Calculated properties

According to r2SCAN+rVV10, LiTeI (space group P41) has a ΔE$_f$ of -0.81 eV/atom.

According to r²SCAN, RbLaO$_2$ (space group R$\bar{3}$m) (temperature: 300) has a thermal-conductivity-weighted median phonon mean free path at 300 K from r2SCAN BTE calculations of 11.0 nm.

According to HSE, K$_2$WSe$_4$ (space group Pnma) has a ΔE$_f$ of -0.88 eV/atom.

According to r²SCAN, Lu$_3$IrSiTe$_2$ (space group R3m) has an rms group velocity of electrons at the Fermi energy of 4.39 10⁵ m/s and a ratio of the second-smallest to the smallest plasma frequency of 2.9.

At the a calculation of masses (PBEsol's bands fitted to HSE06's, without spin-orbit coupling) level, cubic Ca3AsBr3 (space group Pm-3m) shows a HSE06 Fermi surface complexity factor for electrons of 3.7, a conduction-band DOS effective mass from HSE06 of 1.14 m_0, a HSE06 conduction-band effective mass in the light-mass direction of 0.48 m_0, a HSE06 electron effective mass along the heaviest direction of 0.48 m_0, a minimum same-k energy spacing from the lowest conduction band to the next near the conduction band minimum in HSE06 of 0.00 eV and an assured n-type complexity factor calculated with the HSE06 hybrid functional of 3.7.

At the r²SCAN level, CsNbWO$_6$ (space group Cc) shows a ΔE$_f$ of -2.65 eV/atom.

At the r²SCAN level, RbH$_2$IBr$_2$ (space group Cm) shows a volumetric mass density of 3.18 g cm⁻³, an E$_{hull}$ (compound itself excluded from the hull) of 13 meV per atom and a crystal binding energy relative to isolated atoms of 2.32 eV/atom.

At the r²SCAN level, CuGa$_2$SbTe$_2$ (space group I$\bar{4}$m2) shows a volumetric mass density of 5.76 g cm⁻³ and a crystal binding energy relative to isolated atoms of 3.07 eV/atom.